Within AFQMC on cohesion (with the RPA's size correction), magnesium gallium selenide (I-4, no. 82) is found to have a cohesive energy by AFQMC of 3.51 eV per atom and a share of the cohesive energy that comes from correlation of 39 %.
GeSi2S6 (C2/c, no. 15) was studied in DFT (r2SCAN), where its bulk modulus equals 28 GPa.
niccolite (nickel arsenide) was studied in DFT (r2SCAN), where its net magnetic moment equals 0.00 μB/atom.
The (110) surface of Sc2WO6 (P42/mnm, no. 136) was studied in DFT (r2SCAN), where its ionization energy equals 7.37 eV.